First-principles data

According to r²SCAN+rVV10, Bi2Ba5O2 (space group P4/mmm, #123) has an incompressibility of 40 GPa.
According to r²SCAN, Pd3Zn23 (space group R3m) has an incompressibility of 107 GPa.
According to r²SCAN+rVV10, PbSrS2 (space group P4/mmm, #123) has an incompressibility of 57 GPa.
At the r²SCAN level, RuTcLaSi2 (space group I-4m2, #119) shows an incompressibility of 113 GPa.
According to r²SCAN, Sc7Y2SrAs2S8 (space group C2/m, #12) has an incompressibility of 92 GPa.
According to r²SCAN+rVV10, ordered RbCd0.5Zn0.5HTe (space group P21/m, #11) has an incompressibility of 14 GPa.
At the r²SCAN+rVV10 level, La3NaTe4 (space group P63/mmc, #194) shows an incompressibility of 41 GPa.
According to r²SCAN+rVV10, ordered In1.5Ga0.5O3 (space group Ia-3, #206) has an incompressibility of 182 GPa.
According to PBEsol, Ni2TaTe3 (space group P21/m, #11) has an incompressibility of 33 GPa.
At the r²SCAN+rVV10 level, SrPtTe (space group P213) shows an incompressibility of 64 GPa.
According to PBEsol, CsAg7Bi8F32 (space group I4/mmm) has an incompressibility of 74 GPa.
According to r²SCAN, Th2C (space group P-3m1, #164) has an incompressibility of 61 GPa.